Simulation summary

Q: What does vdW-DF-C09 give for Sc3Ti2GaCo6 (space group Immm)?
A: The net magnetic moment μ is 0.11 μB per atom.

Task: estimate the DFT (PBEsol) result for MnSi2 (space group P4/mmm).
Answer: net magnetic moment μ 0.12 μB per atom

Q: What does LDA+SOC give for FeAl (space group Pm-3m)?
A: The net magnetic moment μ is 0.35 μB per atom.

Q: What does DFT (LDA) give for orthorhombic Co4Ni (space group Immm) (+2.4% biaxial strain in the (100) plane)?
A: The net magnetic moment μ is 1.41 μB per atom.